Computed values

Within r2SCAN, In7PtGeO8 (space group F-43m, no. 216) is found to have a bulk elastic modulus of 125 GPa. Na4Se3S (space group P3m1, no. 156) was studied in r2SCAN, where its Se 4p electron count per atom (filled states) equals 4.8, its centroid of the occupied Se 4p PDOS (E_VBM = 0) equals -2.22 eV, its S 3p electron count per atom (filled states) equals 4.8 and its centroid of the occupied S 3p PDOS (E_VBM = 0) equals -2.55 eV.